Task: estimate the MACE-MPA-0 (machine-learned potential) result for tetragonal Hf2MoPb [P4/mmm].
Answer: lowest zone-center optical phonon frequency (negative if imaginary) 60.91 1/cm

Task: estimate the PET-OMat-S (machine-learned potential) result for InSnBi [I4mm].
Answer: lowest zone-center optical phonon frequency (negative if imaginary) 46.02 1/cm

Task: estimate the Stillinger-Weber (force field) result for monoclinic Cd3Zn3S2Se4 [Cm].
Answer: lowest zone-center optical phonon frequency (negative if imaginary) 74.24 1/cm

Q: What does MACE-MPA-0 (machine-learned potential) give for rhombohedral Cr5Ga2C3 [R-3m]?
A: The lowest zone-center optical phonon frequency (negative if imaginary) is 60.06 1/cm.

Task: estimate the DFT (PBEsol) result for orthorhombic LuScSi2 [Amm2].
Answer: lowest zone-center optical phonon frequency (negative if imaginary) 153.5 1/cm

Task: estimate the PET-MAD-S 1.6+D3(BJ) (machine-learned potential) result for triclinic C14H14N4O4 [P-1] (under an applied pressure of 2 GPa).
Answer: lowest zone-center optical phonon frequency (negative if imaginary) 91.52 1/cm

Task: estimate the EAM (force field) result for tetragonal AuCu2Mg [I-4m2].
Answer: lowest zone-center optical phonon frequency (negative if imaginary) 87.78 1/cm

Q: What does PET-OMat-S (machine-learned potential) give for monoclinic Mg3CdHf4Pd6 [Pm]?
A: The lowest zone-center optical phonon frequency (negative if imaginary) is 56.96 1/cm.

Task: estimate the MACE-MPA-0 (machine-learned potential) result for tetragonal Cu2GaVS4 [I-4].
Answer: lowest zone-center optical phonon frequency (negative if imaginary) 67.34 1/cm

Task: estimate the SevenNet-0 (machine-learned potential) result for Li3NiO2 [P42/mnm].
Answer: lowest zone-center optical phonon frequency (negative if imaginary) -189.6 1/cm

Task: estimate the DFT (PBEsol) result for rhombohedral Nb3W2Mo2 [R-3m].
Answer: lowest zone-center optical phonon frequency (negative if imaginary) 138.0 1/cm

Task: estimate the DFT (PBEsol) result for orthorhombic RbNa2Bi [Cmcm].
Answer: lowest zone-center optical phonon frequency (negative if imaginary) 18.05 1/cm

Q: What does MACE-MPA-0 (machine-learned potential) give for In5AlP3Sb3 [P3m1]?
A: The lowest zone-center optical phonon frequency (negative if imaginary) is 22.74 1/cm.

Task: estimate the GFN1-xTB (tight binding) result for orthorhombic Ag2ZnI4 [Aem2].
Answer: lowest zone-center optical phonon frequency (negative if imaginary) 26.65 1/cm

Q: What does MACE-MPA-0 (machine-learned potential) give for rhombohedral MgLaPd4In2 [R-3m]?
A: The lowest zone-center optical phonon frequency (negative if imaginary) is 50.00 1/cm.

Q: What does PET-OMat-S (machine-learned potential) give for monoclinic Nb2CoAl4 [Cm]?
A: The lowest zone-center optical phonon frequency (negative if imaginary) is 90.79 1/cm.

Q: What does MACE-MPA-0 (machine-learned potential) give for NbTa7 [P4/mmm]?
A: The lowest zone-center optical phonon frequency (negative if imaginary) is 79.93 1/cm.

Q: What does DFT (PBEsol) give for TiIr5 [F-43m]?
A: The lowest zone-center optical phonon frequency (negative if imaginary) is -126.4 1/cm.

Q: What does hybrid DFT (HSE06) give for cubic LaMn2 [Fd-3m] (remark: not the ground state; doubtful)?
A: The lowest zone-center optical phonon frequency (negative if imaginary) is 58.94 1/cm.

Task: estimate the DFT-LDA result for tetragonal Pt4NiCd [P4/mmm].
Answer: lowest zone-center optical phonon frequency (negative if imaginary) 58.12 1/cm

Q: What does PET-OMAD-S (machine-learned potential) give for monoclinic PbHgSSe [P2/m]?
A: The lowest zone-center optical phonon frequency (negative if imaginary) is -92.66 1/cm.

Q: What does rVV10 give for monoclinic C4H3BrN2 [P2_1/c]?
A: The lowest zone-center optical phonon frequency (negative if imaginary) is 24.18 1/cm.

Q: What does PET-OMat-S (machine-learned potential) give for tetragonal Ca3Fe2O4Cl2 [I4/mmm]?
A: The lowest zone-center optical phonon frequency (negative if imaginary) is 64.57 1/cm.

Q: What does PET-OMat-S (machine-learned potential) give for LuRh2Ni [P4/mmm]?
A: The lowest zone-center optical phonon frequency (negative if imaginary) is 102.1 1/cm.

Q: What does MACE-MPA-0 (machine-learned potential) give for HfZrCuAuSn4 [Pmm2]?
A: The lowest zone-center optical phonon frequency (negative if imaginary) is 41.72 1/cm.

Q: What does PET-OMAD-S+D3(BJ) (machine-learned potential) give for monoclinic Sr2GaP2O8F2 [P2_1/c]?
A: The lowest zone-center optical phonon frequency (negative if imaginary) is 61.34 1/cm.

Q: What does HSE06+D3(BJ) give for C14H10 [P21] (at 1.5 GPa)?
A: The lowest zone-center optical phonon frequency (negative if imaginary) is 40.15 1/cm.

Task: estimate the BLYP result for Hf3Rh [Pm-3n].
Answer: lowest zone-center optical phonon frequency (negative if imaginary) 39.65 1/cm

Q: What does DFT (PBEsol) give for rhombohedral double perovskite Ba2BiTaO6?
A: The lowest zone-center optical phonon frequency (negative if imaginary) is 20.49 1/cm, the mean high-frequency relative permittivity is 5.696, the long-wavelength index of refraction (isotropic average) is 2.387 and the birefringence Δn (ne − no) is -0.029.

Q: What does DFT (PBEsol) give for tetragonal CaLaRu4Ge4 [P4/mmm]?
A: The lowest zone-center optical phonon frequency (negative if imaginary) is 69.23 1/cm.

Task: estimate the DFT (PBEsol) result for monoclinic K2AuGaF6 [C2/m].
Answer: lowest zone-center optical phonon frequency (negative if imaginary) -30.99 1/cm

Q: What does PET-MAD-S 1.6 (machine-learned potential) give for trigonal RbLiPbF6 [P312]?
A: The lowest zone-center optical phonon frequency (negative if imaginary) is 66.82 1/cm.